First-principles data

* Si: silicon with 2 B and 1 N added, and 2 Si removed, in charge state −1, structure dc3f91: PBEsol energy difference ΔE with respect to the starting configuration 0.05 eV
* HfO2: polar orthorhombic HfO2 with 2 La and 2 H added, and 2 Hf and 1 O removed, in charge state −2, structure 983de5: PBEsol energy difference ΔE with respect to the starting configuration -2.40 eV